First-principles data

When a C atom (bonded to 2 H, C and S) of intact adsorbed EtSH on bare Al(111) (coverage 0.91 per nm²) is calculated with RPBE ΔSCF on r2SCAN+rVV10 geometries (remark: not checked against measurements), the core-level C 1s binding-energy shift (relative to C bonded to 2 H, C and S in gaseous EtSH, after adding the adsorbate-free surface's work function) is -1.70 eV.
We ran r2SCAN on r2SCAN+rVV10 geometries on a free-standing (001) slab of polar orthorhombic (Pca21) Hf0.5Zr0.5O2 with 6 cation layers (polar axis c, Hf and Zr in alternate planes, 1×2 cell, with 2 × (OH⁻ added on the positive face and H⁺ added on the negative face), doped with 1 Ti for Hf per 53 Å² cell, dopants in the outermost cation layer at the polarization's positive face) (remark: the same calculation in r2SCAN+rVV10 missed its lab check) and found that its segregation energy from the film's middle (negative if favorable) is -0.893 eV per Ti.
When a suspended 0.48 nm diameter [001]-oriented nanowire of tetragonal dimolybdenum nitride in I41/amd, tetragonal (12 atoms per repeat, as Mo8N4) is calculated with r2SCAN meta-GGA (remark: magnetic here, unlike the bulk, perhaps spuriously), the mean change in bond length on relaxing from the ideal cut is -0.9 % and the largest distance between nuclei across the wire is 3.3 Å.
We ran r2SCAN with half a core hole on an O atom (of a hydroxyl; neighbours In at 2.22 Å (which has 6 O), In at 2.26 Å (6 O), In at 2.60 Å (7 O); H at 0.975 Å; 0.97 Å from the defect) at interstitial H (charge +1; as a hydroxyl; nearest metals In at 2.6 Å, In at 2.7 Å, In at 2.8 Å, Ga at 2.9 Å and In at 3.5 Å) in amorphous indium-gallium oxide (3:1 In:Ga) (1 eV broadening, energy scale calibrated to ZnO's measured peak) (remark: not checked against measurements; a learned potential made the glass) and found that its peak cross-section of the O K-edge absorption (1st of 2 peaks) is 0.93 Mb and its peak cross-section of the O K-edge absorption (2nd of 2 peaks) is 1.33 Mb.
We ran RPBE//r2SCAN+rVV10 on the reaction Br(g) → Br(surface) on initially bare Cu(111), after adsorbing 6.1 Br per nm² (0.66 nm² cell) (remark: r2SCAN+rVV10 missed its lab check) and found that its mean reaction energy (from zero up to this coverage) is -2.46 eV.
When F replacing O next to interstitial N in monoclinic hafnium(IV) oxide in P21/c, monoclinic (charge +1, spin 1/2, on the O site with 3 Hf at a mean 2.08 Å, about C1 symmetry, nucleus: N with 1 O at 1.39 Å and 4 Hf at 2.20 to 2.92 Å, part of the defect and with the most spin) is calculated with PBEsol on HSE06 geometries (remark: this charge is never the stable one), the isotropic ¹⁴N hyperfine coupling a is 16.7 MHz, the axial ¹⁴N hyperfine coupling b (A∥ = a + 2b) is 34.3 MHz, the quadrupole coupling eQVzz/h of ¹⁴N is -5.53 MHz and the net spin on the atom (in its Voronoi cell) is 0.652 electrons.
When 4 Pd atoms clustered on an α-cristobalite SiO2(101) surface having 4.9 single surface hydroxyls (one OH per Si) per nm² (lowest heaped or upright form) is calculated with r2SCAN+rVV10 (remark: may include a change of the surface itself), the shortest Pd-Pd distance within the cluster is 2.50 Å, the shortest distance to a surface O atom is 2.32 Å, the net Bader charge on the cluster is 0.06 e, the net Hirshfeld spin moment on the cluster is 2.0 μB and the adhesion energy against the free cluster frozen in this shape (positive if bound) is 1.74 eV.
We ran r2SCAN meta-GGA on an O atom (bonded to 4 Ga; 2.66 Å from the defect) at an O vacancy holding two H (charge 0; as two H on metals; the missing O was bonded to 3 Ga; nearest metals Ga at 1.7 Å, Ga at 1.9 Å, Ga at 2.1 Å, Ga at 2.9 Å and Ga at 3.2 Å) in a-Ga2O3 (remark: not checked against measurements; a learned potential made the glass; with the core hole its sign may differ) and found that its initial-state O 1s binding-energy shift (relative to its element's mean in the defect-free film) is 0.19 eV and its initial-state O 1s binding-energy shift (relative to the same atom without the defect) is 0.15 eV.
When an O atom (bonded to 3 In and 1 Zn; 3.83 Å from the defect) at interstitial H (charge +1; as a hydroxyl; nearest metals Zn at 2.3 Å, Zn at 2.6 Å, In at 2.6 Å, In at 2.6 Å and Ga at 2.8 Å) in amorphous In-Ga-Zn oxide (In:Ga:Zn = 5:1:3) is calculated with HSE06 on r2SCAN geometries (remark: such values missed their lab check; a learned potential made the glass), the quadrupole coupling C_Q of ¹⁷O is -2.28 MHz.
We ran PBE0-D3(BJ)/SMD//B3LYP-D4 on the aqueous cleavage of the Si-C bond of SiF3-CH(SiH3)2 (a cluster model of SiC or SiCO) by OH⁻ (3 further explicit waters, etchant at 1 mol/L, associative path) (remark: this method missed its lab check; no saddle was found, so a constrained structure stands in for it) and found that its Gibbs energy of the first transition state relative to the separated reactants (Si-O forms, 25 °C) is 40.4 kJ/mol.
We ran r2SCAN meta-GGA on an In atom (neighbours O at 2.01, 2.08, 2.09 and 2.11 Å; nearest metal Zn at 3.02 Å; 3.68 Å from the defect) at interstitial H (charge 0; as H on metal; nearest metals Zn at 1.8 Å, Ga at 3.1 Å, Zn at 3.2 Å, In at 3.2 Å and In at 3.3 Å) in InGaZnO4 (amorphous, low density, 5.24 g/cm³) (remark: a learned potential made the glass; this method's Ga and In couplings were 30 to 70% too small in two measured radicals; the isotropic part lacks core polarization; this form is never the stable one in HSE06) and found that its isotropic ¹¹⁵In hyperfine coupling is -9.7 MHz, its principal ¹¹⁵In hyperfine value (smallest in size) is -8.7 MHz, its principal ¹¹⁵In hyperfine value (middle in size) is -9.8 MHz and its principal ¹¹⁵In hyperfine value (largest in size) is -10.5 MHz.
We ran HSE06 ΔSCF on r2SCAN+rVV10 geometries on a surface N atom (bonded to 3 Si, and to Zr of the adsorbate; 1.5 Å below the adsorbate-free surface's top heavy atom) beside intact adsorbed ZrCl4 on a-Si3N4 with 4.3 NH2 sites and 4.3 NH sites per nm² of surface (coverage 0.86 per nm²) (remark: its lab check passed, but had no case like this; one small patch, and a learned potential made the glass; the surface is metastable, as it has a lower form) and found that its core-level N 1s binding energy (from the vacuum level of the adsorbate-free surface, calibrated to one measured line) is 402.08 eV and its core-level N 1s binding-energy shift (relative to the substrate's own line) is 1.00 eV.